With hybrid DFT (HSE06), we obtain for tetragonal Zr2Al (I4/mcm, No. 140) (+1.5% uniaxial strain along [100]) a DOS near EF (about ±0.2 eV) of 0.843 states/eV per atom, a strain energy Es of 1.163 meV/atom and a tension-positive uniaxial stress of 1.252 GPa. With DFT (PBEsol), we obtain for tetragonal SrMg2InSn (I4mm, No. 107) (+5.4% shear strain between [110] and [001]) a DOS near EF (about ±0.2 eV) of 0.274 states/eV per atom, a strain energy Es of 8.025 meV/atom and a shear stress of 1.717 GPa. Calculations on monoclinic CuAgPb2N2O2 (Pm, No. 6) with TASK yield a DOS near EF (about ±0.2 eV) of 0.188 states/eV per atom. With DFT (r2SCAN), we obtain for rhombohedral In2Al2PSb3 (R3m, No. 160) a DOS near EF (about ±0.2 eV) of 0.032 states/eV per atom.